According to r²SCAN+rVV10, one He atom in amorphous-phase CaMgSi2O6 (at one cell's bottleneck, in a ring of 3 Ca, 1 Mg, 2 Si and 6 O atoms, centred 1.56 Å from the nearest atom of the undisturbed glass, closest contact He to O 2.15 Å) (remark: not checked against measurements; a learned potential made the glass; bonds of the glass change) has a barrier to permeation (highest point of the easiest path through the glass, relative to the free gas) of 0.87 eV, a barrier to diffusion (highest point of the easiest path through the glass, relative to the lowest site) of 0.91 eV and a zero-point correction to the barrier to permeation of 0.06 eV.

At the r²SCAN+rVV10 level, one He atom in amorphous Hf2Si2O5N2 (at one cell's bottleneck, in a ring of 1 Hf, 5 Si, 4 N and 2 O atoms, centred 1.98 Å from the nearest atom of the undisturbed glass, closest contact He to O 2.17 Å) (remark: not checked against measurements; a learned potential made the glass) shows a barrier to permeation (highest point of the easiest path through the glass, relative to the free gas) of 0.56 eV, a barrier to diffusion (highest point of the easiest path through the glass, relative to the lowest site) of 0.55 eV and a zero-point correction to the barrier to permeation of 0.06 eV.